DFT results

formula	space group	system	method	remark	result	measured
InAlP2	R3m	+1% biaxial strain in the (11-20) plane	PET-OMat-S+D3(BJ) (machine-learned potential)	-	strain energy Es 2.218 meV per atom; average in-plane stress (tensile positive) 1.518 GPa	-
Ba2CaO3	Immm	-	PBEsol+D3(BJ)	-	volume per atom 17.9 Å³ per atom	-
Ge3Mn2S2Se3	R3m	under 0.5 GPa pressure	mTASK	-	largest local spin magnetic moment μ_spin 4.599 μ_B	-
BaAg2GeSSe3	P1	+2% uniaxial strain along [100]	DFT-PBEsol	-	lowest Γ-point phonon frequency excluding acoustic modes (imaginary reported as negative) 30.93 cm^-1	-
ordered Sn0.5Ge0.25Si0.25	R3m	-3% biaxial strain parallel to (0001)	DFT-r2SCAN	-	strain energy Es 24.09 meV per atom; average in-plane stress (tensile positive) -4.742 GPa	-
TiVGe	I4/mmm	+1% uniaxial strain along [100], other dimensions held	r2SCAN+SOC	-	density of states N(E) averaged over approximately EF ± 0.2 eV 0.529 states/eV per atom	-
BiCaN	Pmmn	-	DFT-PBEsol	-	density of states N(E) averaged over approximately EF ± 0.2 eV 0.182 states/eV per atom	-
Ga2InN2Sb	Cm	-	DFT (LDA)	-	calculated band gap Eg 0.00 eV	-
F5InSn	Immm	-	DFT-PBEsol	doubtful	mh* (harmonic average over directions) 1.869 mₑ	-
chalcopyrite CdSnAs2	I-42d	-	N12	without LO-TO splitting	highest optical phonon frequency at Γ 223 cm^-1	-
F3Sn	C2/m	-	rVV10	-	density of states N(E) averaged over approximately EF ± 0.2 eV 0.046 states/eV per atom	-
Sr3S2Te	P-3m1	on the lattice of Ba3S2Te	SOGGA11-X	-	calculated band gap Eg 4.25 eV	-
CsHfLi2RbSe4	P2	-	PET-MAD-S 1.6 (machine-learned potential)	-	formation energy -1.53 eV per atom	-
I5In4Rb	I4/m	-	DFT-r2SCAN	-	volume per atom 44.2 Å³ per atom	-
ordered Li3As0.5P0.5	P-6m2	-	r2SCAN+SOC	-	formation energy -0.81 eV per atom	-
BaSe3Si	C2/m	-	MGGAC	-	conduction-band effective mass 0.74 mₑ	-
rutile-type iridium dioxide	-	-	DFT-r2SCAN	-	electrical resistivity at 300 K 8.5 μΩ·cm	resistivity = 35 μΩ cm (rutile, bulk)
AuBiPb	F-43m	-	DFT-r2SCAN	-	volume per atom 28.7 Å³ per atom	-
AgInO8Te2	C2/m	+3% biaxial strain parallel to (001)	DFT-r2SCAN	doubtful: it relaxed to a cell whose proportions differ from the given one's by over 8%	volume per atom 16.4 Å³ per atom	-
La3FeBi	R3m	+2% biaxial strain in the (0001) plane, other dimensions held	DFT-r2SCAN	-	average nearest-neighbour interatomic distance 2.742 Å; shortest Bi–X distance (X in the first shell) 3.748 Å; maximum distance from Bi to its first-shell neighbors 3.793 Å	-
Al5As3In2N4	Cm	-	DFT-PBEsol	-	bulk modulus B0 110 GPa	-
Mo3Ti	Cmcm	-	MS1	-	calculated band gap Eg 0.00 eV	-
BiGa2In2P3	Cmm2	-	DFT-PBEsol	-	shear modulus (VRH average) 30.76 GPa; VRH Young's modulus 78.95 GPa; isotropic Poisson ratio (VRH) 0.283; longitudinal wave velocity of the polycrystalline aggregate 4.298 km s⁻¹; vt (polycrystal) 2.364 km s⁻¹; Debye temperature (elastic) 267.2 K	-
PdNi2Zn3	P4/mmm	-	SevenNet-0 (machine-learned potential)	-	volume per atom 13.0 Å³ per atom	-